Simulation summary

(110) C31 Si33 surface [P-43m]
functional: DFT (r2SCAN)
surface energy γ: 2.85 J/m2

(401) Al7 Ti3 surface [C2/m]
functional: DFT (r2SCAN)
surface energy γ: 1.41 J/m2

(11-20) ordered Mg0.5Cd0.5Te surface [R3m]
functional: r2SCAN+rVV10
surface energy γ: 0.42 J/m2

(0001) ordered GaGe0.5Si0.5Se surface [R3m]
functional: r2SCAN+rVV10
surface energy γ: 0.13 J/m2

Ti6Ru6OsAl [R-3m], (11-23) surface
functional: DFT (r2SCAN)
surface energy γ: 3.03 J/m2

La2TiRuO6 [P21/c], (011) surface
functional: DFT (r2SCAN)
surface energy γ: 1.59 J/m2

(01-1) Cl10 Cr2 F2 K1 Tl3 V2 surface [P1]
functional: DFT (r2SCAN)
surface energy γ: 0.32 J/m2

(10-1) Ga16 Ni1 O40 Sn6 Ti1 surface [P1], ISPIN = 1
functional: DFT (r2SCAN)
surface energy γ: 1.04 J/m2

Li2CdSiTe4 [C2/m], (100) surface
functional: r2SCAN+rVV10
remark: perhaps lowered by a distortion
surface energy γ: 0.20 J/m2

(10-13) La2 Ni2 Se1 surface [P6_3/mmc]
functional: DFT (r2SCAN)
surface energy γ: 0.94 J/m2

(0001) hcp elemental magnesium surface [P6_3/mmc]
functional: DFT (r2SCAN)
surface energy γ: 0.61 J/m2
experimental value: Mg (P63/mmc): mean surface energy = 0.79 J/m²

(001) Ba1 O4 Sr1 Ti1 surface [P4/nmm]
functional: DFT (r2SCAN)
surface energy γ: 0.41 J/m2

(110) C1 Ta3 V3 surface [Fd-3m]
functional: DFT (r2SCAN)
surface energy γ: 3.03 J/m2

Na2Zn3O2Se2 [C2/c], (110) surface
functional: DFT (r2SCAN)
surface energy γ: 0.43 J/m2

(101) As2 Ge1 S2 Zn3 surface [P-4m2]
functional: DFT (r2SCAN)
remark: may be polar
surface energy γ: 0.74 J/m2

(10-17) Hf1 Ir3 La4 O14 surface [R-3m]
functional: DFT (r2SCAN)
surface energy γ: 1.16 J/m2

(010) Na1 O3 Sm1 Sr1 surface [Imm2]
functional: DFT (r2SCAN)
surface energy γ: 0.71 J/m2

Ba5Sn2O9 [C2/m], (001) surface, another cut
functional: DFT (r2SCAN)
remark: may be polar
surface energy γ: 0.84 J/m2

(10-11) Al3 V1 Zr2 surface [R-3m]
functional: DFT (r2SCAN)
surface energy γ: 1.93 J/m2

(111) Os4 Ru4 Sc3 Ti4 W1 surface [Fm-3m]
functional: DFT (r2SCAN)
surface energy γ: 2.91 J/m2

(111) Ba4 Ga8 Ge15 surface [I-42m]
functional: DFT (r2SCAN)
remark: may be polar
surface energy γ: 0.88 J/m2

SrMo4Re2Se8 [P-1], (001) surface
functional: DFT (r2SCAN)
surface energy γ: 0.46 J/m2

(311) Ga1 Mg8 Se12 Zn3 surface [Cm]
functional: DFT (r2SCAN)
surface energy γ: 0.45 J/m2

(100) O4 Si1 V2 surface [Fd-3m]
functional: r2SCAN+U
surface energy γ: 1.77 J/m2